DFT results

Compound; Space group; Case; Method; Remark; Result
LaAlWO6; P312; (11-20) surface, 7.6 Å film; HISS+SOC; doubtful: it includes the strain energy of another functional's geometry; surface energy σ 1.39 J/m²
beta-Lu2Si2O7; -; Mn atom occupying a Lu lattice site (MnLu), 1 out of 6; HSE06 hybrid DFT; -; "lattice parameter a 6.736 Å; unit-cell parameter b 8.733 Å; lattice constant c 4.711 Å; mean dopant–neighbour distance over the 6 closest atoms 2.062 Å; ΔV/V (per-atom volumes) -2.821 %"
orthorhombic Al7P6As; Imm2; Mg atom occupying an Al lattice site (MgAl) (site 1 of 4), 1 out of 14; r2SCAN+D3(BJ)-ATM; -; substitutional energy 1.36 eV
tetragonal LiAl3In2S4Se4; P-4; -; PET-OMAD-S (machine-learned potential); -; bulk modulus 30 GPa
monoclinic Nb6CP2; C2/m; neutral missing Nb atom (VNb) (14-fold site), 27-site supercell, all Δμ = 0 relative to the elemental phases; r2SCAN-L; doubtful: it includes the strain energy of another functional's geometry; formation energy E_f 3.08 eV
tetragonal Cu3SbSe4; I-42m; In atom occupying a Sb lattice site (InSb), 1 out of 4; AM05; -; density of states within about 0.4 eV of the Fermi energy 0.429 states/eV per atom
tetragonal Ta5GaSi2; I4/mcm; -; HSE06 hybrid DFT; -; density of states within about 0.4 eV of the Fermi energy 0.203 states/eV per atom
PbGe4SeSTe3; Cm; -; DFT (PBEsol); -; heat of formation -0.20 eV per atom